Calculated properties

Compound; Case; Method; Remark; Shift of the top interface's electron barrier from the stoichiometric interface's [eV]
orthorhombic (Pca2_1) Hf0.5Zr0.5O2(001) ferroelectric capacitor with W(110) electrodes at zero bias; 8 cation planes thick, ordered alloy, bcc W strained to fit the film, abrupt single-domain model, polarization counted from cubic fluorite, with 1/2 O removed and 1/2 N added for each outermost cation at its top interface, polarized toward the top interface; PBEsol on r2SCAN+rVV10 geometries; not checked against measurements; -0.69